1. As2P5I3 [Cm, #8], at 2 GPa: LDA volume per atom 23 Å3/atom
2. Sn [Ia-3], at 2.5 GPa: PBE DOS within ~0.2 eV of EF 0.281 states/eV per atom
3. BiSi2NbO8 [I-4m2], +1.5% uniaxial strain along [001]: PBE hole eff. mass (directional harmonic avg.) 0.571 mₑ, strain energy 2.722 meV atom⁻¹, σ_uniaxial (tensile > 0) 4.971 GPa
4. TiSiC2 [P6_3mc, #186]: PBEsol formation energy -0.1 eV atom⁻¹
5. TiNbO4 [I-4m2, #119], at 7.5 GPa: MACE-MPA-0 (machine-learned potential) volume per atom 12 Å3/atom
6. MnFeNi [P3m1], -2.25% uniaxial strain along [0001], other dimensions held: r2SCAN DOS within ~0.2 eV of EF 1.161 states/eV per atom, ⟨vF⟩ 2.990 10⁵ m/s
7. LaPbAlTiO6 [F-43m]: PBEsol formation energy -2.9 eV atom⁻¹
8. SnSF2 [P4/mmm, #123]: r2SCAN (remark: doubtful) volume per atom 21 Å3/atom
9. VZn3 [Pm-3m, #221]: rSCAN DOS within ~0.2 eV of EF 0.461 states/eV per atom, ⟨vF⟩ 3.860 10⁵ m/s
10. Pb2HfSnO6 [Fm-3m]: PBE0@PBE calculated energy gap 4.7 eV
11. ordered Zn0.75Hg0.25S0.75Se0.25 [Pm, #6]: PBEsol ρ 5.539 g/cm^3, average nearest-neighbor distance ⟨dNN⟩ 2.371 angstrom, lattice parameter along the a axis 6.454 angstrom, b lattice parameter 3.890 angstrom, c lattice constant 6.829 angstrom, β angle of the conventional unit cell 90.44 degrees
12. W2TeO9 [P4/mmm], +1% biaxial strain in the (001) plane: PET-OMAD-S (machine-learned potential) volume per atom 14 Å3/atom
13. HfPtSe4 [P2/m, #10], +2.4% biaxial strain in the (100) plane: LDA calculated energy gap 0.0 eV
14. NbMoS3Se [P3m1], +2.4% biaxial strain in the (10-10) plane: r2SCAN+rVV10 DOS within ~0.2 eV of EF 0.455 states/eV per atom
15. AuIn4 [C2/m], -1% biaxial strain in the (100) plane: PBEsol DOS within ~0.2 eV of EF 0.397 states/eV per atom, strain energy 1.741 meV atom⁻¹, average in-plane stress (tensile positive) -0.883 GPa
16. AuAlSe2, 2D sheet, +1.5% biaxial strain in its plane: RPBE (remark: doubtful) VBM depth below vacuum 5.3 eV
17. HfSi7C8 [Pm, #6]: TPSS (remark: doubtful: it includes the strain energy of another functional's geometry) formation energy -0.2 eV atom⁻¹
18. In4N3Cl3 [Cm, #8], +1% biaxial strain in the (001) plane, other dimensions held: revPBE+D3(BJ) (remark: doubtful: the gap is so narrow that the bands may be crossed or inverted) calculated lowest direct band-gap energy E_dir 0.502 eV
19. AlBN2 [Cm, #8], +4.5% uniaxial strain along [010]: PBEsol calculated lowest direct band-gap energy E_dir 3.124 eV
20. ordered Hf0.5Ti0.5O2 [Pmc2_1, #26], +1.5% biaxial strain in the (100) plane: r2SCAN longest Hf bond length in the first coordination shell 2.159 angstrom, out-of-plane strain ε⊥ for the (100) orientation -0.751 %
21. GeTi3O8 [Pmmm]: SevenNet-0 (machine-learned potential) volume per atom 10 Å3/atom
22. WRe2O9 [P4/mmm, #123]: PBE volume per atom 13 Å3/atom
23. ordered Zn2Ge0.5Si0.5O4 [I-4, #82]: SevenNet-0 (machine-learned potential) volume per atom 12 Å3/atom
24. Ag5AuSn2 [Pm]: WC DOS within ~0.2 eV of EF 0.264 states/eV per atom